Simulation summary

With hybrid DFT (HSE06), we obtain for a B-on-O substitution (B_{O}) in corundum (aluminium oxide) a minimum B–Al interatomic distance in charge state -2 of 1.90 Å, a boron displacement from the lattice site in the -2 charge state of 0.05 Å, a minimum B–Al interatomic distance in charge state -3 of 1.86 Å and a boron displacement from the lattice site in the -3 charge state of 0.02 Å.

With hybrid DFT (HSE06), we obtain for a B-on-O substitution (B_{O}) in Y3Al5O12 garnet (remark: this charge state isn't settled) a minimum B–Al interatomic distance in charge state -2 of 1.93 Å, a boron displacement from the lattice site in the -2 charge state of 0.16 Å, a minimum B–Al interatomic distance in charge state -3 of 1.91 Å and a boron displacement from the lattice site in the -3 charge state of 0.38 Å.